{"formula": "Pt7Cu2", "sg": "P-31m", "case": "Mn substituting for Cu, 1 in 6", "xc": "MACE-MPA-0 (machine-learned potential)", "substitution energy [eV]": -1.06}
{"formula": "TiHfSe₂Te₂", "sg": "P3m1, No. 156", "case": "Sb incorporated on the Te sublattice (Sb(Te)) (site 1 of 4), 1 in every 12 substituted", "xc": "r2SCAN+D3(BJ)-ATM", "substitution energy [eV]": 1.40}